Within r²SCAN molecular dynamics, a struck Al lattice atom in Al2 O3 (corundum structure, PKA coordinated by 6 O, 190-atom supercell, T = 0 K, recoil direction about 3° from [11-20] and 29° from the direction to a bonded neighbor, impact parameter 0.2 Å with the Al atom 4.8 Å ahead, single trajectory at a PKA energy of 42.8 eV) is found to have a t(E_pot,max) of 31.7 fs, a displacement of the primary knock-on atom from its lattice site at maximum potential energy of 2.41 Å, an Al–Al distance of closest approach in the simulation cell of 1.78 Å, a minimum Al–O distance reached in the cell of 1.25 Å and an O–O distance of closest approach in the simulation cell of 1.73 Å. A struck N lattice atom in Al1 N1 in P63mc (wurtzite-type, 192-atom supercell at 0 K, one trajectory, recoil atom 4-fold coordinated by Al, launched with 22.6 eV along [0.45 -1 0.55 0.56], 32° from head-on with a bonding partner, Al atom 1.6 Å along the launch line and 1.0 Å off it) was studied in r²SCAN molecular dynamics, where its t(E_pot,max) equals 55.5 fs, its displacement of the primary knock-on atom from its lattice site at maximum potential energy equals 3.60 Å, its Al–Al distance of closest approach in the simulation cell equals 2.41 Å, its minimum Al–N distance reached in the cell equals 1.33 Å and its N–N distance of closest approach in the simulation cell equals 1.25 Å. Within r²SCAN molecular dynamics, a struck N lattice atom in N4 Si3 (single run in a 182-atom β-Si3N4 supercell at 0 K, primary knock-on atom on a threefold axis with 3 Si nearest neighbours, launched with 32.6 eV roughly 3° off [11-20], 22° from head-on with one of them, on a line missing the N atom 4.8 Å ahead by 0.2 Å) is found to have a t(E_pot,max) of 53.3 fs, a displacement of the primary knock-on atom from its lattice site at maximum potential energy of 2.55 Å, a N–N distance of closest approach in the simulation cell of 1.22 Å, a minimum N–Si distance reached in the cell of 1.13 Å and a Si–Si distance of closest approach in the simulation cell of 2.23 Å. Within r²SCAN molecular dynamics, a struck O lattice atom in O2 Si1 (α-quartz type, PKA coordinated by 2 Si, 180-atom supercell, 0 K, recoil direction [1 -0.75 -0.25 0.2], 66° from the direction to a bonded neighbor, impact parameter 1.4 Å with the O atom 3.0 Å ahead, PKA energy 17.2 eV, single trajectory) (remark: may be off, as a trajectory didn't conserve energy well) is found to have a t(E_pot,max) of 38.5 fs, a displacement of the primary knock-on atom from its lattice site at maximum potential energy of 3.17 Å, an O–O distance of closest approach in the simulation cell of 1.28 Å, a minimum O–Si distance reached in the cell of 1.48 Å and a Si–Si distance of closest approach in the simulation cell of 2.29 Å. Within r²SCAN molecular dynamics, a recoiling Si atom in Si in Fd-3m (bonded to 4 Si, 144-atom cell at 0 K, kicked along [-0.6 1 -0.49], 18° from pointing at a bonded neighbour, on a line that passes 0.7 Å from the Si atom 2.2 Å ahead, one trajectory after a recoil of 14.3 eV) is found to have a t(E_pot,max) of 83.8 fs, a displacement of the primary knock-on atom from its lattice site at maximum potential energy of 1.14 Å and a Si–Si distance of closest approach in the simulation cell of 1.67 Å. A struck Ge lattice atom in Ge1 Si1 in F-43m (single 27.1 eV recoil event in a 144-atom cell at 0 K, 4-fold Si coordination, launched ~3° from [110] and 33° from the vector to a bonded neighbour, initial line of flight passing 0.2 Å from the Ge atom 3.9 Å ahead) was studied in r²SCAN molecular dynamics, where its t(E_pot,max) equals 148.5 fs, its displacement of the primary knock-on atom from its lattice site at maximum potential energy equals 4.16 Å, its Ge–Ge distance of closest approach in the simulation cell equals 1.79 Å, its minimum Ge–Si distance reached in the cell equals 1.79 Å and its Si–Si distance of closest approach in the simulation cell equals 1.97 Å. Within r²SCAN molecular dynamics, a struck Si lattice atom in C1 Si1 in P63mc (4H polytype, PKA on one of the inequivalent sites with 4 C nearest neighbors, 192-atom supercell at 0 K, recoil along [1 -0.01 -0.99 -0.23], 4° from the direction to a bonded neighbor, impact parameter 0.1 Å with the C atom 1.9 Å ahead, single trajectory at a PKA energy of 20.6 eV) is found to have a t(E_pot,max) of 39.7 fs, a displacement of the primary knock-on atom from its lattice site at maximum potential energy of 0.85 Å, a C–C distance of closest approach in the simulation cell of 1.29 Å, a minimum C–Si distance reached in the cell of 1.33 Å and a Si–Si distance of closest approach in the simulation cell of 2.33 Å. Within r²SCAN molecular dynamics, a struck Mg lattice atom in Mg1 O1 in Fm-3m (struck atom bonded to 6 O, 81 eV transferred, single event, 184 atoms per cell, 0 K, initial momentum along [-1 -0.15 0.14], 12° off the direction to a bonded atom, O lying 2.0 Å downrange at a lateral offset of 0.4 Å) is found to have a t(E_pot,max) of 58.0 fs, a displacement of the primary knock-on atom from its lattice site at maximum potential energy of 3.18 Å, a Mg–Mg distance of closest approach in the simulation cell of 1.71 Å, a minimum Mg–O distance reached in the cell of 1.05 Å and an O–O distance of closest approach in the simulation cell of 1.52 Å. A struck As lattice atom in As1 Ga1 in F-43m (individual trajectory, 144-atom cell, T = 0 K, struck atom bound to 4 Ga atoms and given 13.1 eV of kinetic energy, directed about 3° from [100] and 52° from the direction of a bonding partner, Ga atom 4.3 Å forward along the recoil axis at a lateral offset of 1.9 Å) was studied in r²SCAN molecular dynamics, where its t(E_pot,max) equals 189.6 fs, its displacement of the primary knock-on atom from its lattice site at maximum potential energy equals 4.04 Å, its As–As distance of closest approach in the simulation cell equals 2.28 Å, its minimum As–Ga distance reached in the cell equals 2.05 Å and its Ga–Ga distance of closest approach in the simulation cell equals 2.45 Å.